Calculations on a substitutional C impurity at the N site paired with a substitutional Li impurity at the Al site in wurtzite aluminium nitride (charge -2, spin 1/2, about C3v symmetry, nucleus: N with 4 Al at 1.87 to 1.94 Å, 2.95 Å from the atom with the most spin, mean of 3 alike) with r²SCAN on HSE06 geometries yield a C_Q(¹⁴N) of 0.15 MHz and an atomic spin population (Voronoi partitioning) of 0.036 electrons.